DFT results

Calculations on FrRbK2Br2Cl2 (P2/m, monoclinic) with PET-MAD-S 1.6 (machine-learned potential) yield a bulk modulus of 14 GPa.